Calculated properties

- vacant Ge site near the interface between a SiO2 layer and the underlying Si0.5Ge0.5(001) held at the in-plane lattice constant of Si, 4.9 Å into the Si0.5Ge0.5 from interface 2, at a site bonded to 2 Ge + 2 Si: DFT-HSE06 (remark: one site in one model) total spin magnetization in charge state -3 1 μ_B, min. Si-Ge distance across vacancy (charge state -3) 3.01 angstrom, peak single-atom spin from Hirshfeld population analysis, on Si, in the -3 charge state 0.20 μ_B